| formula | space group | case | functional | remark | result |
|---|---|---|---|---|---|
| baddeleyite-type hafnium dioxide | - | interstitial H neighboring Sc on the Hf site, charge -1, spin 1/2, about C1 symmetry, nucleus: Sc with 7 O at 2.10 to 2.23 Å and 1 H at 2.38 Å, part of the defect, 4.14 Å from the atom with the most spin | DD-PBE0 on HSE06 geometries | this charge is never the stable one | N↑ − N↓ in the atom's Voronoi cell 0.011 electrons |
| monoclinic zirconium oxide | - | Ta on the Zr site neighboring Ca on the Zr site, charge -2, spin 1/2, about C1 symmetry, nucleus: Ta with 7 O at 1.97 to 2.25 Å, part of the defect and with the most spin | DD-PBE0 on HSE06 geometries | - | N↑ − N↓ in the atom's Voronoi cell 0.619 electrons |
| 4H-carborundum | P63mc | vanadium on the Si site neighboring Cl on the C site, 4H polytype, charge -1, spin 3/2, on the hexagonal site of C and the hexagonal site of Si, about Cs symmetry, nucleus: V with 3 C at 1.99 to 2.00 Å and 1 Cl at 2.34 Å, part of the defect and with the most spin | r2SCAN on HSE06 geometries | - | N↑ − N↓ in the atom's Voronoi cell 2.262 electrons |
| ordered Hf0.5Zr0.5O2 | Pc | W on the Hf site neighboring Al on the Hf site, polar orthorhombic phase, Hf and Zr in alternate (001) planes, charge -1, spin 1, about C1 symmetry, nucleus: O with 1 W at 2.09 Å, 2 Zr at 2.14 to 2.29 Å and 1 Hf at 2.25 Å, 2.09 Å from the atom with the most spin | r2SCAN on HSE06 geometries | - | N↑ − N↓ in the atom's Voronoi cell 0.066 electrons |
| elemental silicon | - | interstitial Ni neighboring In at a substitutional site, charge 0, spin 1/2, about Cs symmetry, nucleus: Si with 4 Si at 2.33 to 2.36 Å, 4.47 Å from the atom with the most spin, mean of 2 alike | HSE06 | - | N↑ − N↓ in the atom's Voronoi cell 0.019 electrons; s contribution to the site's PAW-sphere spin magnetisation 0.002 electrons; local p-channel spin population (PAW-sphere projection) 0.009 electrons |